DFT results

HSE06@PBE run on MgZnSe2 (R3m), +1.5% uniaxial strain along [11-20], other dimensions held finished: theoretical minimum vertical band gap = 2.538 eV
DFT (PBE) run on LiCa₂Mg (Fm3̄m), under biaxial strain of -1% in the (001) plane finished: D(E) averaged from about 0.2 eV below to about 0.2 eV above E_F = 1.092 states/eV per atom, ⟨v_F⟩ = 4.332 10⁵ m/s, strain-induced change in total energy = 0.419 meV/atom, mean in-plane stress σ_∥ (positive = tensile) = -0.173 GPa
DFT (PBEsol) run on orthorhombic NaH₂N, ε_[001] = +3%, uniaxial finished: conduction-band effective mass = 0.43 m₀
DFT (PBEsol) run on wurtzite-derived ZnSiN₂, ε_[100] = +1.5%, uniaxial finished: maximum distance from Zn to its first-shell neighbors = 2.053 Å, mean lateral strain ε_lat = -0.356 %